Simulation summary

Formula & Case & Theory & Theoretical smallest direct gap [eV] & expt. \\
\hline
epsilon-In$_2$S$_3$ & +1.5% uniaxial strain along [0001], other dimensions held & GLLB-SC & 1.637 & unstrained In2S3 (β, I41/amd): smallest direct gap = 2.03 eV (300 K, optical) \\